DFT results

Formula  System  Functional  Remark  d_Mo-H [Å]  d_min(Mo–Mo) [Å]  Maximum bond distance r_max(Mo–Mo) [Å]  Mo–C(ads) bond length [Å]
bare Mo(110) slab  surface Mo atom (bonded to H and 10 Mo, and to C of the adsorbate; level with the adsorbate-free surface's top heavy atom; one of 3 alike) beside intact adsorbed Hf(MeCp)2Me(OMe), coverage 0.65 per nm²  r2SCAN+rVV10  partly dissociated, with a bond stretched by over 18%; at best metastable, as a reacted form is lower  1.96  2.64  3.15  2.46